DFT results

crystal; system; theory; pseudocubic short-axis length [Å]; second-longest pseudocubic lattice parameter [Å]; length of the longest pseudocubic cell edge [Å]
tetragonal polymorph of ZrO2 (P42/nmc) with cerium replacing 3.12% of the host cations; zero stress, one Zr31CeO64 special quasirandom structure (SQS); LDA; 5.042; 5.042; 5.118